First-principles data

Q: What does HSE give for BaCaGeO4 in Pnma?
A: The calculated least direct gap is 5.54 eV.

Q: What does r²SCAN give for CrHf2N4 in Pbam?
A: The density is 10.32 g/cm³, the energy above competing phases is 155 meV/atom, the cohesive energy is 6.39 eV/atom and the states at Fermi level is 0.25 per eV per atom.

Task: estimate the r²SCAN+U result for Be2NiMnAl2O8 in P21/m.
Answer: shear modulus 140 GPa and Young's modulus 345 GPa

Q: What does GGA-PBEsol give for AlMo6S8 in P1?
A: The volume is 17.6 Å³/atom.

Q: What does HSE give for Na16Si7O20(O2)2 in P1?
A: The volume is 13.4 Å³/atom.

Q: What does r²SCAN give for Mn2FeIr5 in Amm2?
A: The largest atomic moment is 3.38 μB, the magnetisation is 0.00 T and the size of the spin polarisation at Fermi level is 0.00 %.

Task: estimate the r²SCAN+rVV10 result for Ag2In2Se3S in C2.
Answer: bulk modulus 36 GPa

Task: estimate the r²SCAN result for Sr3ZrGe2O9 in P-3m1.
Answer: bulk modulus 180 GPa

Task: estimate the r²SCAN result for the (20-1) facet of W2O5 (tungsten(V) oxide) in C2/c.
Answer: surface energy 1.18 J/m2

Q: What does HSE give for BaSrCdMoO6 in R-3?
A: The calculated band gap is 3.77 eV.

Q: What does r²SCAN+rVV10 give for Tl3PS4 (thallium tetrathiophosphate) in Pnma?
A: The formation energy is -0.51 eV/atom.

Q: What does r²SCAN give for the (2-41) MgTiGe3O9 surface in P-1?
A: The surface energy is 1.16 J/m2.

Task: estimate the r²SCAN result for Mn9Al in P4/nmm.
Answer: density 5.86 g/cm³, energy above competing phases 46 meV/atom, cohesive energy 3.29 eV/atom and states at Fermi level 0.68 per eV per atom

Q: What does r²SCAN+rVV10 give for CsNi3Ge3 in P-3m1 (spin polarization neglected)?
A: The density is 6.41 g/cm³, the cohesive energy is 4.16 eV/atom and the states at Fermi level is 0.484 per eV per atom.

Task: estimate the r²SCAN result for MgSO4 (anhydrous magnesium sulfate) in I41/a.
Answer: shear modulus 19 GPa and Young's modulus 49 GPa

Task: estimate the r²SCAN+rVV10 result for AsO2 (arsenic dioxide) in Pnma.
Answer: hole self-trapping energy 0.97 eV and depth of the self-trapped hole's level 2.64 eV

Q: What does r²SCAN+rVV10 give for Ge2WN4 in P63/mmc?
A: The density is 8.15 g/cm³, the energy above competing phases is -58 meV/atom and the cohesive energy is 5.50 eV/atom.

Task: estimate the r²SCAN+rVV10 result for Al7Ge2P7 in R3m.
Answer: density 2.75 g/cm³, energy above competing phases 87 meV/atom and cohesive energy 4.25 eV/atom

Q: What does r²SCAN give for Ca2Ru2Al2B in I4/mmm?
A: The volume is 19.4 Å³/atom.

Q: What does an independent-particle absorption spectrum (r²SCAN, shifted to HSE06's gap) give for LiBaAl3N4 in P42/m (gap: HSE06, wavelength: 589, thickness: 500)?
A: The calculated height of the onset of absorption above the band gap is 0.25 eV, the refractive index at 589 nm is 2.22 and the birefringence at 589 nm is 0.065.

Q: What does r²SCAN give for the (301) Ca2Al6O11 surface in Pnnm (remark: may be polar)?
A: The surface energy is 1.80 J/m2.

Task: estimate the r²SCAN result for Sc4WRu5 in P4/m.
Answer: volume 16.0 Å³/atom

Q: What does r²SCAN+rVV10 give for Pr3RhTe4 in R3m (remark: 4f moments left out)?
A: The magnetic moment is 0.00 μB/atom.

Task: estimate the the study of adsorption in HSE06 (starting from r²SCAN's structures) result for the (110) Ni2Cu2Zn3Sn surface in I-42d.
Answer: adsorption energy of H by HSE06 -0.40 eV